Within r2SCAN, NaNbN2 [R-3m] (uniaxial [1-100] strain of +1%) is found to have a mean lateral strain ε_lat of -0.175 %.